Relaxed structures from a DFT study of interstitial C near the interface of amorphous HfO2 on amorphous InGaZn4O7

They can include metastable forms and reference structures, such as a clean host or a free molecule. Learned potentials proposed many of the starting structures, and made any amorphous part.

A periodic cell (CGa11Hf40In11O157Zn44, charge +4), relaxed in HSE06:
264
Lattice="11 0 0 0 11 0 0 0 26.5684" pbc="T T T"
O 4.393 8.797 0.04
O 2.987 6.566 0.646
O 0.151 7.283 0.62
In 1.294 2.634 0.784
Zn 2.001 8.265 0.835
O 6.773 9.11 0.752
Zn 10.899 10.948 0.829
O 9.603 9.528 0.898
Zn 7.255 7.164 1.038
O 1.699 10.095 0.968
O 6.057 5.641 1.3
Zn 3.221 0.242 1.409
O 1.331 4.57 1.376
Zn 5.765 2.002 1.47
In 7.906 10.637 1.541
Zn 5.152 9.244 1.775
O 10.642 1.662 1.902
Zn 4.203 5.585 1.922
O 5.054 0.187 2.148
Zn 10.04 7.962 2.189
O 7.562 1.587 2.269
O 2.42 1.752 2.339
O 4.99 3.579 2.522
Ga 9.116 2.431 2.725
O 8.691 4.176 2.698
O 8.318 7.202 2.736
Zn 6.704 4.528 2.768
Zn 1.188 5.122 3.147
O 5.136 7.911 3.157
Zn 0.76 1.621 3.632
O 3.14 5.529 3.572
In 3.473 3.013 3.707
O 7.516 10.238 3.663
O 10.915 6.437 3.754
O 10.141 9.14 3.904
Zn 5.854 0.28 4.069
In 8.87 5.65 4.184
C 4.665 8.369 4.215
O 1.502 3.408 4.294
Zn 8.051 8.486 4.258
O 4.257 9.595 4.286
O 9.78 1.781 4.404
Zn 9.321 10.867 4.507
O 1.974 8.222 4.606
O 6.873 4.92 4.696
Ga 0.143 7.93 4.832
O 4.902 1.939 4.905
O 1.563 0.321 5.016
Ga 2.916 6.625 4.987
O 4.568 7.604 5.26
Ga 2.595 9.827 5.311
Zn 6.168 3.346 5.492
O 8.161 7.16 5.661
Zn 0.796 4.425 5.841
O 9.863 4.822 5.891
Zn 9.411 2.894 6.086
O 8.941 10.524 6.329
O 5.95 10.767 6.269
O 2.168 5.741 6.373
Zn 6.488 6.119 6.399
Ga 1.219 1.236 6.615
O 10.979 7.828 6.645
Zn 4.63 1.198 6.732
O 7.603 2.353 6.716
O 0.327 2.804 6.907
O 5.271 4.469 6.93
Ga 7.548 0.455 6.992
Zn 5.246 9.089 6.982
O 3.276 9.525 6.955
In 9.383 6.498 7.329
O 2.852 1.139 7.458
Zn 10.133 9.508 7.475
Zn 3.605 5.079 7.648
O 0.357 0.07 7.75
O 5.835 7.521 7.844
O 7.707 5.333 8.005
Zn 1.421 7.19 8.087
In 6.536 3.544 8.446
O 5.248 1.889 8.49
Ga 2.551 10.355 8.524
Zn 0.611 3.807 8.702
O 10.911 5.69 8.666
O 9.233 8.266 8.741
O 7.547 0.131 8.781
O 3.187 6.657 8.815
O 2.553 3.974 8.988
O 1.409 8.941 8.994
Zn 3.328 2.205 9.216
Ga 0.24 0.861 9.43
In 6.786 6.408 9.525
Zn 4.368 8.097 9.461
O 4.178 10.082 9.557
Zn 5.722 0.381 9.668
O 10.66 2.523 9.783
O 2.027 0.65 9.9
O 5.362 4.878 10.012
In 7.952 9.412 9.984
O 10.033 10.841 10.336
O 7.37 3.115 10.411
Ga 10.351 5.951 10.423
Zn 8.246 1.379 10.51
In 3.303 5.386 10.498
O 6.282 8.149 10.514
In 0.093 9.011 10.6
O 8.502 6.113 10.811
O 4.096 2.041 11.052
O 0.602 7.075 11.12
O 6.989 10.996 11.188
Zn 5.591 3.321 11.389
O 3.886 7.255 11.449
Zn 8.503 4.261 11.585
O 10.512 4.541 11.621
O 9.137 8.861 11.632
In 3.382 10.941 11.565
Zn 10.833 2.621 11.766
O 1.633 9.783 12.004
O 2.424 4.659 12.208
Zn 2.23 7.928 12.164
Ga 5.388 8.036 12.234
O 9.144 1.638 12.324
Zn 9.453 10.696 12.343
Zn 2.813 2.64 12.443
Zn 8.431 7.316 12.541
O 4.823 9.728 12.537
O 1.079 1.825 12.977
Zn 6.4 10.855 13.036
Zn 0.569 5.51 13.056
O 5.174 4.014 13.18
O 6.584 7.075 13.235
O 3.848 0.887 13.475
O 8.239 4.146 13.505
O 6.623 1.671 13.842
Zn 3.512 4.949 13.841
O 9.717 6.655 13.825
O 1.554 7.145 13.754
Zn 1.11 10.89 13.773
Ga 8.348 2.333 13.91
Zn 6.535 5.128 13.885
O 10.281 10.007 13.933
Zn 10.86 8.146 14.33
O 7.23 9.619 14.311
O 2.988 3.106 14.439
O 10.968 4.282 14.603
Hf 4.874 2.218 14.737
Zn 4.137 10.245 14.662
O 4.567 8.241 14.81
O 2.24 9.745 14.937
Hf 1.126 2.683 15.011
O 9.428 1.603 15.203
Hf 9.317 5.276 15.303
Hf 2.651 7.728 15.446
Hf 8.826 10.316 15.431
O 3.123 5.756 15.527
O 7.297 5.944 15.497
Hf 6.556 7.903 15.481
O 1.025 0.862 15.657
O 4.838 0.687 16.056
O 5.125 3.787 16.061
O 0.703 7.943 16.149
O 8.561 8.339 16.08
O 8.214 3.792 16.191
O 7.623 0.505 16.544
O 10.311 9.995 16.7
O 1.858 3.31 16.808
Hf 1.378 10.269 16.907
O 5.476 6.586 17.01
O 5.999 9.116 17.031
O 9.83 6.015 17.084
Hf 8.809 2.116 17.219
Hf 3.409 4.627 17.195
O 2.959 8.777 17.224
Hf 6.631 4.756 17.325
Hf 10.175 8.007 17.474
Hf 5.939 0.087 17.678
O 10.309 3.519 18.047
O 2.019 0.677 18.136
Hf 4.571 7.965 18.152
O 10.224 1.05 18.302
O 7.32 2.922 18.319
O 3.041 6.259 18.373
Hf 0.972 2.287 18.499
O 4.961 4.302 18.507
O 7.747 5.889 18.742
O 0.437 9.33 18.679
O 8.808 8.682 18.904
O 7.574 0.327 19.007
O 4.801 9.908 18.971
Hf 9.655 5.126 19.14
O 5.168 1.521 19.208
O 2.393 3.825 19.172
O 0.277 6.726 19.221
Hf 9.421 10.624 19.564
O 5.628 7.395 19.827
Hf 1.891 5.702 20.047
Hf 4.247 3.247 20.072
Hf 7.698 7.577 20.147
Hf 7.278 2.042 20.279
O 8.712 3.67 20.383
Hf 1.157 8.864 20.434
O 0.703 2.014 20.515
Hf 4.443 0.014 20.56
O 0.007 4.674 20.739
O 2.74 7.559 20.748
O 2.492 10.34 20.721
O 9.042 1.162 20.842
O 9.055 6.396 20.895
O 5.953 3.461 21.09
O 10.949 10.4 21.061
O 3.42 1.707 21.191
O 3.562 4.942 21.232
O 8.48 9.554 21.291
O 6.256 0.554 21.403
Hf 10.083 2.768 21.52
Hf 4.751 7.426 21.681
O 4.875 9.452 21.831
Hf 1.669 0.818 21.898
O 6.845 7.923 22.056
O 0.024 7.968 22.055
O 1.427 5.903 22.377
Hf 10.267 5.905 22.4
Hf 6.827 9.991 22.493
O 7.864 2.573 22.68
O 5.751 5.943 22.719
O 1.724 3.084 22.871
Hf 6.535 4.111 22.931
Hf 10.028 9.936 22.88
O 10.88 1.147 22.991
Hf 2.89 4.574 23.107
O 1.458 9.749 23.112
O 10.331 3.957 23.195
O 8.33 5.528 23.408
O 3.652 7.512 23.419
Hf 1.61 7.704 23.444
O 4.624 3.536 23.628
O 8.334 10.908 23.566
O 2.548 0.882 23.839
O 8.936 8.318 23.805
Hf 7.202 7.109 24.041
O 5.679 0.75 24.255
O 6.183 8.98 24.338
Hf 7.757 1.575 24.548
Hf 0.447 2.547 24.462
O 0.04 6.779 24.561
O 2.548 5.747 24.804
Hf 4.046 1.997 24.88
O 7.142 3.641 24.935
Zn 9.086 4.218 24.868
O 10.753 9.826 24.911
O 9.496 2.179 25.131
Hf 1.799 10.482 25.096
O 5.695 6.271 25.284
O 2.137 8.432 25.317
O 2.317 3.057 25.495
Hf 3.987 7.217 25.454
O 10.912 4.196 25.747
Hf 9.868 8.164 25.651
Hf 5.67 10.271 25.742
O 8.243 7.034 25.923
O 3.735 0.214 26.004
O 0.777 1.052 25.988
Zn 5.944 4.499 26.227
O 7.208 0.494 26.291
Hf 1.104 5.684 26.254
O 5.032 2.759 26.443

A periodic cell (CGa11Hf40In11O157Zn44, charge +4), relaxed in HSE06:
264
Lattice="11 0 0 0 11 0 0 0 26.5684" pbc="T T T"
O 4.366 8.734 0.091
O 2.926 6.513 0.647
O 0.108 7.259 0.618
In 1.275 2.588 0.763
Zn 1.972 8.227 0.847
Zn 10.874 10.917 0.832
O 6.699 9.114 0.869
O 9.565 9.51 0.862
O 1.665 10.058 0.983
Zn 7.224 7.167 1.067
O 1.214 4.516 1.348
O 6.038 5.632 1.318
Zn 3.184 0.194 1.467
Zn 5.697 1.979 1.526
In 7.906 10.651 1.544
O 10.584 1.624 1.9
Zn 4.178 5.612 1.937
Zn 5.08 9.157 1.897
Zn 10.006 8 2.186
O 7.495 1.626 2.263
O 2.386 1.742 2.343
O 4.947 0.072 2.384
O 4.986 3.56 2.528
Ga 9.072 2.431 2.734
O 8.693 4.19 2.704
Zn 6.7 4.494 2.766
O 8.284 7.254 2.773
Zn 1.074 5.016 3.123
O 4.635 7.706 3.104
O 3.027 5.354 3.512
Zn 0.713 1.622 3.612
O 7.709 10.358 3.636
In 3.434 3.04 3.705
O 10.918 6.418 3.743
O 10.269 9.165 3.856
Zn 5.993 0.301 4.123
In 8.849 5.686 4.186
O 1.439 3.348 4.323
C 5.043 7.838 4.297
Zn 7.986 8.554 4.294
O 9.764 1.824 4.418
Zn 9.447 10.871 4.506
O 2.068 8.213 4.566
O 6.876 4.952 4.688
O 5.775 8.795 4.661
Ga 0.176 7.905 4.788
O 4.868 2.026 4.922
Ga 2.889 6.512 4.891
O 1.434 0.284 5.051
O 4.663 7.002 5.209
Zn 6.141 3.402 5.494
Ga 2.349 9.782 5.455
O 8.203 7.195 5.678
Zn 0.78 4.44 5.839
O 9.862 4.869 5.89
Zn 9.412 2.956 6.081
O 6.022 10.942 6.211
O 2.147 5.733 6.347
O 8.94 10.511 6.302
Zn 6.487 6.152 6.417
Ga 1.184 1.29 6.629
O 0.049 7.887 6.607
Zn 4.631 1.268 6.721
O 7.632 2.429 6.747
Zn 5.482 9.136 6.749
O 3.437 9.558 6.83
O 0.32 2.857 6.94
Ga 7.623 0.541 6.985
O 5.29 4.498 6.964
In 9.412 6.54 7.321
O 2.84 1.11 7.427
Zn 10.154 9.545 7.454
Zn 3.603 5.103 7.623
O 0.286 0.152 7.748
O 5.892 7.639 7.834
O 7.724 5.381 8.01
Zn 1.454 7.208 8.073
O 5.242 1.923 8.497
In 6.553 3.577 8.457
Ga 2.658 10.406 8.499
Zn 0.63 3.851 8.717
O 10.934 5.733 8.656
O 9.308 8.305 8.743
O 7.594 0.173 8.768
O 3.226 6.69 8.782
O 1.471 9.018 8.889
O 2.576 4.007 8.99
Zn 3.351 2.246 9.24
Zn 4.466 8.137 9.308
Ga 0.279 0.905 9.438
In 6.825 6.434 9.54
O 4.229 10.112 9.535
Zn 5.763 0.407 9.641
O 10.697 2.564 9.807
O 2.074 0.689 9.881
O 5.392 4.917 10.026
In 7.995 9.444 9.975
O 10.084 10.871 10.343
O 7.394 3.153 10.419
Ga 10.388 5.996 10.424
Zn 8.264 1.416 10.516
In 3.33 5.44 10.492
O 6.323 8.181 10.5
In 0.15 9.05 10.53
O 8.541 6.146 10.815
O 0.676 7.126 11.035
O 4.122 2.07 11.072
O 7.017 0.018 11.172
Zn 5.612 3.357 11.401
O 3.907 7.279 11.441
Zn 8.536 4.301 11.595
O 10.549 4.592 11.631
O 9.184 8.879 11.614
In 3.415 10.966 11.562
Zn 10.852 2.661 11.779
O 1.661 9.812 11.976
O 2.454 4.688 12.206
Zn 2.255 7.955 12.154
Ga 5.407 8.055 12.2
O 9.166 1.663 12.32
Zn 9.51 10.717 12.324
Zn 2.827 2.672 12.444
Zn 8.455 7.358 12.547
O 4.849 9.747 12.527
O 1.096 1.851 12.98
Zn 6.424 10.868 13.021
Zn 0.598 5.514 13.085
O 5.197 4.035 13.195
O 6.601 7.098 13.22
O 3.85 0.894 13.484
O 8.26 4.165 13.512
O 1.556 7.166 13.735
O 6.632 1.681 13.835
Zn 3.538 4.968 13.849
O 9.723 6.672 13.84
Zn 1.132 10.913 13.767
Ga 8.353 2.35 13.899
Zn 6.558 5.157 13.882
O 10.299 10.031 13.926
Zn 10.868 8.171 14.321
O 7.236 9.629 14.306
O 3.005 3.123 14.44
O 10.974 4.298 14.621
Hf 4.884 2.224 14.743
Zn 4.149 10.252 14.661
O 4.57 8.25 14.812
O 2.245 9.758 14.935
Hf 1.146 2.702 15.018
O 9.411 1.604 15.201
Hf 9.326 5.3 15.329
Hf 2.65 7.737 15.439
Hf 8.828 10.347 15.414
O 3.114 5.766 15.536
O 7.306 5.964 15.503
Hf 6.558 7.919 15.474
O 1.029 0.881 15.657
O 4.849 0.689 16.058
O 5.125 3.788 16.072
O 0.701 7.948 16.142
O 8.563 8.358 16.077
O 8.222 3.814 16.209
O 7.624 0.502 16.559
O 10.316 10.015 16.67
O 1.864 3.323 16.817
Hf 1.381 10.276 16.903
O 5.458 6.562 17.016
O 6 9.103 17.035
O 9.849 6.034 17.122
Hf 8.802 2.123 17.222
Hf 3.412 4.64 17.214
O 2.954 8.765 17.225
Hf 6.622 4.749 17.339
Hf 10.157 8.041 17.456
Hf 5.936 0.077 17.689
O 2.023 0.682 18.128
O 10.304 3.524 18.055
Hf 4.566 7.946 18.158
O 10.205 1.051 18.306
O 7.307 2.9 18.324
O 3.045 6.253 18.413
Hf 0.967 2.282 18.5
O 4.953 4.281 18.526
O 0.406 9.363 18.66
O 7.734 5.872 18.754
O 8.803 8.667 18.913
O 7.556 0.3 19.025
O 4.792 9.887 18.968
O 5.154 1.494 19.219
O 2.384 3.807 19.186
Hf 9.631 5.116 19.16
O 0.325 6.802 19.322
Hf 9.413 10.613 19.566
O 5.62 7.39 19.843
Hf 4.229 3.209 20.08
Hf 1.888 5.672 20.092
Hf 7.686 7.583 20.177
Hf 7.259 2.01 20.296
O 8.704 3.64 20.384
Hf 1.105 8.78 20.403
O 0.698 1.963 20.507
Hf 4.414 10.971 20.563
O 10.998 4.652 20.727
O 2.462 10.28 20.705
O 2.718 7.524 20.814
O 9.028 1.134 20.857
O 9.034 6.373 20.911
O 5.933 3.432 21.099
O 10.923 10.337 21.058
O 3.397 1.661 21.195
O 3.544 4.895 21.268
O 8.438 9.52 21.291
O 6.229 0.519 21.413
Hf 10.092 2.735 21.504
Hf 4.729 7.392 21.699
O 4.846 9.421 21.847
Hf 1.654 0.749 21.899
O 0 7.93 22.072
O 6.818 7.897 22.086
O 1.402 5.851 22.396
Hf 10.24 5.878 22.424
Hf 6.788 9.964 22.519
O 7.811 2.527 22.694
O 5.735 5.909 22.73
O 1.681 3.025 22.858
Hf 10.003 9.894 22.88
O 10.861 1.095 22.985
Hf 6.498 4.07 22.95
Hf 2.852 4.508 23.135
O 1.44 9.715 23.12
O 10.296 3.913 23.176
O 8.31 5.492 23.437
O 3.648 7.487 23.446
Hf 1.606 7.669 23.436
O 4.596 3.481 23.643
O 8.31 10.868 23.578
O 2.553 0.82 23.847
O 8.911 8.276 23.803
Hf 7.17 7.072 24.058
O 5.651 0.683 24.275
O 6.155 8.936 24.378
Hf 0.41 2.504 24.453
Hf 7.719 1.531 24.555
O 0.014 6.749 24.555
O 2.518 5.711 24.807
Hf 4.032 1.937 24.894
Zn 9.051 4.167 24.865
O 10.731 9.797 24.907
O 7.105 3.596 24.956
O 9.464 2.131 25.13
Hf 1.774 10.437 25.102
O 5.662 6.215 25.296
O 2.112 8.395 25.323
O 2.294 3.016 25.467
Hf 3.959 7.17 25.476
Hf 9.841 8.141 25.65
O 10.882 4.165 25.702
Hf 5.634 10.206 25.793
O 8.193 7.052 25.947
O 0.753 1.016 25.986
O 3.719 0.173 26.062
Hf 1.055 5.661 26.243
O 7.169 0.448 26.309
Zn 5.912 4.454 26.259
O 4.998 2.703 26.469

A periodic cell (CGa11Hf40In11O157Zn44, charge +3, net moment 1 μB), relaxed in HSE06:
264
Lattice="11 0 0 0 11 0 0 0 26.5684" pbc="T T T"
O 4.376 8.737 0.105
O 0.118 7.273 0.619
O 2.938 6.521 0.651
In 1.308 2.598 0.781
Zn 1.987 8.236 0.864
O 6.717 9.119 0.861
O 9.583 9.52 0.876
Zn 10.887 10.934 0.861
O 1.68 10.071 0.972
Zn 7.247 7.177 1.085
O 1.202 4.533 1.347
O 6.064 5.636 1.309
Zn 3.208 0.186 1.501
Zn 5.718 1.992 1.544
In 7.911 10.664 1.555
O 10.634 1.642 1.916
Zn 5.107 9.155 1.913
Zn 4.211 5.632 1.955
O 7.564 1.67 2.166
Zn 10.03 7.998 2.223
O 5.017 0.095 2.323
O 2.437 1.764 2.332
O 5.015 3.576 2.534
Ga 9.109 2.465 2.721
O 8.735 4.228 2.688
Zn 6.737 4.503 2.764
O 8.289 7.275 2.785
Zn 1.077 5.063 3.124
O 4.726 7.672 3.097
O 3.044 5.367 3.509
Zn 0.745 1.617 3.64
O 7.698 10.393 3.642
In 3.444 3.075 3.709
O 10.932 6.485 3.737
O 10.239 9.178 3.885
Zn 5.918 0.225 4.156
In 8.88 5.713 4.19
O 1.434 3.386 4.286
C 5.108 7.8 4.3
Zn 8.038 8.589 4.329
O 9.742 1.855 4.413
Zn 9.457 10.91 4.509
O 2.106 8.218 4.564
O 6.914 4.941 4.686
O 5.837 8.751 4.683
Ga 0.259 7.985 4.803
O 4.86 2.054 4.928
Ga 2.894 6.547 4.884
O 1.366 0.302 5.024
Ga 2.734 9.967 5.107
O 4.698 6.966 5.2
Zn 6.151 3.405 5.487
O 8.203 7.191 5.697
Zn 0.802 4.427 5.837
O 9.884 4.87 5.883
Zn 9.416 2.964 6.077
O 6.007 10.941 6.218
O 2.165 5.735 6.343
O 8.925 10.491 6.293
Zn 6.503 6.162 6.411
Ga 1.16 1.241 6.606
O 0.031 7.857 6.616
Zn 4.605 1.264 6.706
O 7.639 2.424 6.757
Zn 5.388 9.135 6.755
O 3.404 9.559 6.799
O 0.325 2.839 6.93
Ga 7.616 0.53 6.977
O 5.308 4.509 6.965
In 9.43 6.523 7.316
O 2.82 1.124 7.424
Zn 10.167 9.534 7.43
Zn 3.612 5.098 7.613
O 0.266 0.141 7.766
O 5.901 7.647 7.843
O 7.736 5.376 8.02
Zn 1.492 7.239 7.984
In 6.562 3.567 8.444
Ga 2.647 10.378 8.425
O 5.234 1.926 8.486
Zn 0.63 3.837 8.692
O 10.923 5.71 8.665
O 7.588 0.171 8.765
O 3.229 6.689 8.776
O 9.345 8.325 8.785
O 1.479 8.996 8.899
O 2.577 4.007 8.984
Zn 3.332 2.231 9.217
Zn 4.458 8.142 9.285
Ga 0.285 0.896 9.444
In 6.807 6.428 9.53
O 4.215 10.108 9.52
Zn 5.744 0.403 9.616
O 10.708 2.56 9.809
O 2.077 0.668 9.866
O 5.381 4.915 10.032
In 7.97 9.44 9.973
O 7.383 3.143 10.419
Ga 10.37 5.975 10.417
O 10.077 10.878 10.359
Zn 8.253 1.402 10.506
In 3.315 5.436 10.482
O 6.303 8.17 10.508
In 0.097 9.018 10.475
O 8.521 6.141 10.819
O 4.102 2.072 11.062
O 0.623 7.119 11.08
O 6.984 0.02 11.161
Zn 5.591 3.353 11.385
O 3.875 7.258 11.471
In 3.392 10.951 11.526
Zn 8.513 4.295 11.594
O 10.522 4.583 11.643
O 9.146 8.886 11.624
Zn 10.839 2.657 11.771
O 1.627 9.815 11.972
Zn 2.216 7.962 12.141
O 2.434 4.683 12.201
Ga 5.381 8.045 12.196
O 9.15 1.661 12.319
Zn 9.523 10.716 12.316
Zn 2.813 2.663 12.434
Zn 8.435 7.352 12.538
O 4.82 9.739 12.53
O 1.079 1.853 12.984
Zn 6.403 10.863 13.005
Zn 0.586 5.52 13.07
O 5.185 4.03 13.193
O 6.578 7.101 13.231
O 3.839 0.896 13.471
O 8.246 4.166 13.519
O 1.54 7.17 13.743
Zn 1.129 10.906 13.748
O 6.62 1.675 13.835
Zn 3.521 4.969 13.837
O 9.698 6.679 13.849
Ga 8.339 2.348 13.891
Zn 6.543 5.157 13.882
O 10.287 10.035 13.932
Zn 10.855 8.175 14.31
O 7.208 9.635 14.311
O 2.991 3.123 14.438
O 10.966 4.307 14.627
Zn 4.136 10.252 14.639
Hf 4.87 2.221 14.733
O 4.552 8.251 14.826
O 2.235 9.762 14.938
Hf 1.132 2.703 15.012
O 9.395 1.61 15.2
Hf 9.318 5.304 15.332
Hf 2.634 7.739 15.442
Hf 8.807 10.356 15.403
O 3.105 5.766 15.533
O 7.294 5.965 15.508
Hf 6.54 7.919 15.47
O 1.015 0.883 15.653
O 4.835 0.691 16.055
O 5.116 3.787 16.071
O 0.684 7.969 16.145
O 8.546 8.367 16.075
O 8.217 3.821 16.22
O 7.608 0.511 16.554
O 10.289 10.032 16.669
O 1.855 3.323 16.816
Hf 1.361 10.281 16.897
O 5.448 6.564 17.02
O 5.987 9.106 17.036
O 9.844 6.047 17.129
Hf 8.791 2.124 17.223
Hf 3.406 4.637 17.207
O 2.935 8.764 17.235
Hf 6.613 4.752 17.34
Hf 10.13 8.06 17.446
Hf 5.924 0.08 17.685
O 2.01 0.685 18.124
O 10.3 3.531 18.054
Hf 4.554 7.948 18.16
O 10.197 1.062 18.309
O 7.298 2.903 18.328
O 3.04 6.249 18.408
Hf 0.96 2.287 18.503
O 4.945 4.281 18.526
O 0.371 9.386 18.663
O 7.724 5.868 18.758
O 8.785 8.67 18.91
O 7.552 0.304 19.019
O 4.782 9.89 18.967
O 5.145 1.494 19.218
O 2.38 3.807 19.187
Hf 9.618 5.112 19.165
O 0.348 6.839 19.355
Hf 9.413 10.612 19.566
O 5.618 7.398 19.844
Hf 4.225 3.21 20.082
Hf 1.893 5.676 20.096
Hf 7.681 7.592 20.188
Hf 7.256 2.009 20.298
O 8.704 3.642 20.38
Hf 1.093 8.769 20.395
O 0.696 1.965 20.511
Hf 4.406 10.97 20.564
O 10.998 4.659 20.721
O 2.456 10.279 20.702
O 2.727 7.531 20.804
O 9.027 1.135 20.855
O 9.036 6.381 20.909
O 5.93 3.433 21.097
O 10.919 10.334 21.062
O 3.392 1.661 21.197
O 3.545 4.898 21.269
O 8.429 9.519 21.285
O 6.225 0.52 21.41
Hf 10.09 2.735 21.51
Hf 4.726 7.397 21.703
Hf 1.651 0.745 21.904
O 4.843 9.427 21.851
O -0.001 7.941 22.08
O 6.815 7.905 22.094
O 1.405 5.864 22.396
Hf 10.245 5.885 22.425
Hf 6.785 9.972 22.527
O 7.816 2.535 22.683
O 5.736 5.91 22.721
O 1.685 3.042 22.866
Hf 6.499 4.075 22.949
Hf 10.006 9.898 22.89
O 10.862 1.107 22.983
Hf 2.859 4.519 23.144
O 1.444 9.726 23.127
O 10.297 3.922 23.169
O 8.315 5.506 23.434
O 3.648 7.489 23.447
Hf 1.605 7.682 23.447
O 4.6 3.485 23.641
O 8.315 10.883 23.563
O 8.906 8.296 23.815
O 2.547 0.835 23.852
Hf 7.175 7.08 24.068
O 5.657 0.686 24.27
O 6.149 8.941 24.382
Hf 0.422 2.512 24.462
Hf 7.725 1.535 24.561
O 0.015 6.766 24.558
O 2.521 5.722 24.812
Hf 4.042 1.941 24.903
O 7.113 3.603 24.948
Zn 9.058 4.176 24.861
O 10.736 9.805 24.908
O 9.471 2.143 25.123
Hf 1.782 10.451 25.119
O 5.663 6.217 25.289
O 2.123 8.406 25.328
O 2.307 3.026 25.475
Hf 3.964 7.18 25.484
O 10.89 4.181 25.685
Hf 9.844 8.159 25.67
Hf 5.642 10.212 25.805
O 8.201 7.055 25.949
O 0.757 1.03 25.991
O 3.725 0.177 26.061
O 7.202 0.426 26.281
Zn 5.927 4.457 26.266
Hf 1.058 5.673 26.251
O 5.021 2.702 26.467
